| Compound | Space group | System | Functional | Remark | Result | expt. |
|---|---|---|---|---|---|---|
| Sn₂Si₃Ge₅ | No. 5 | carbon dopant on a germanium site (C(Ge)) (site 2 of 3), 10% C substitution | WC | - | calculated occupied-unoccupied gap 0.020 eV | - |
| ScCdInO4 | R3m | (11-20) surface, 5.1 Å film | DFT-LDA | - | ionization energy 5.67 eV | - |
| Ta5As4 | I4/m | (110) surface, 13.8 Å film | r2SCAN meta-GGA | - | electronic DOS in a window of about ±0.2 eV centered on the Fermi energy 0.398 states/eV per atom | - |
| phi-AgIn2 | I4/mcm | (101) surface, 8.7 Å film | revPBE | doubtful: it includes the strain energy of another functional's geometry | surface energy σ 0.30 J m-2 | - |
| IrGa₃ | No. 136 | (1 0 0) slab, 16.2 Å thick | r2SCAN meta-GGA | doubtful: it includes the strain energy of another functional's geometry | surface energy σ 1.51 J m-2 | - |
| Mo₄S₃Se₄Te | No. 6 | neutral molybdenum vacancy (V(Mo)) (next to 3 S, 1 Se and 2 Te), 24-atom simulation cell, with respect to the elemental phases | PET-OMat-S+D3(BJ) (machine-learned potential) | - | defect formation energy 4.39 eV | - |
| CdSnF₆ | No. 148 | neutral antisite tin on the cadmium sublattice (Sn(Cd)), 32-atom host supercell | HSE06@PBE | - | calculated largest energy gap near the Fermi level 3.459 eV; calculated occupied-unoccupied gap 3.459 eV | - |
| InTe | P63/mmc | sheet, 1 layer | r2SCAN+D3(BJ) | - | ionization energy 5.67 eV | - |
| NaLiH₄N₂ | No. 43 | (0 1 0) slab, 6.3 Å thick | HSEsol | - | ionization energy 4.84 eV | - |
| ZrTi₃Si₄ | No. 6 | neutral antisite zirconium on the titanium sublattice (Zr(Ti)) (site 2 of 3), 32-atom host supercell | DFT (PBE) | - | electronic DOS in a window of about ±0.4 eV centered on the Fermi energy 0.371 states/eV per atom | - |
| CoPtNi | No. 156 | (112̄0) slab, 3.9 Å thick | PET-OMat-S (machine-learned potential) | - | surface energy σ 2.19 J m-2 | - |
| hcp ruthenium | - | (101̄0) slab, 4.7 Å thick | DFT (PBE) | - | work function Φ 4.85 eV | work function 4.6 eV (single crystal, (10-10) face, recommended from several methods) |
| In₂AlN₃ | No. 36 | (1 0 0) slab, 10.2 Å thick | DFT (PBEsol) | - | calculated band gap 0.88 eV | - |
| tantalum diselenide (TaSe₂) | No. 194 | phosphorus dopant on a selenium site (P(Se)), 1 out of 16 | optB88-vdW | - | electronic DOS in a window of about ±0.4 eV centered on the Fermi energy 0.655 states/eV per atom | - |
| nickel monosilicide (NiSi) | No. 59 | (1 0 0) slab, 17.7 Å thick | DFT (PBEsol) | - | work function Φ 4.87 eV | NiSi (Pnma): work function 4.82 eV |
| YLuAsBi | No. 160 | sulfur dopant on a bismuth site (S(Bi)), 14.3% S substitution | DFT (PBE) | - | electronic DOS in a window of about ±0.4 eV centered on the Fermi energy 0.198 states/eV per atom | - |